r2SCAN run on GaAlO3 (I4/mcm, tetragonal) finished: directionally averaged hole effective mass (harmonic mean) = 1.447 m_e
r2SCAN+rVV10 run on ScSbSe2Te (R3m, rhombohedral), +1.5% uniaxial deformation along [1-100] finished: directionally averaged hole effective mass (harmonic mean) = 0.286 m_e, strain energy = 1.288 meV per atom, uniaxial stress (tension positive) = 1.025 GPa
PBE run on LuAl3O6 (R3, rhombohedral), +2.25% (11-20) biaxial strain, out-of-plane dimension fixed (remark: doubtful) finished: directionally averaged hole effective mass (harmonic mean) = 2.586 m_e, strain energy = 12.09 meV per atom
PBEsol run on YLaSiGeO7 (P1, triclinic), +3.6% (010) biaxial strain, out-of-plane dimension fixed (remark: doubtful) finished: directionally averaged hole effective mass (harmonic mean) = 2.661 m_e
PBE+D3(BJ) run on LiAgCSe3 (Cc, monoclinic) finished: directionally averaged hole effective mass (harmonic mean) = 0.786 m_e
PBEsol run on zinc-blende AlSb finished: directionally averaged hole effective mass (harmonic mean) = 0.177 m_e; vs expt.: hole mass = 0.4 m_e
PBEsol run on SbTaO4 (Cmmm) (remark: doubtful) finished: directionally averaged hole effective mass (harmonic mean) = 1.364 m_e
PBEsol run on ordered K1.5Na1.5Cu3As2 (Cm, monoclinic), (001)-plane biaxial strain: -1.5% finished: directionally averaged hole effective mass (harmonic mean) = 0.473 m_e, strain energy = 1.220 meV per atom, half-trace of the in-plane stress tensor (compression negative) = -0.553 GPa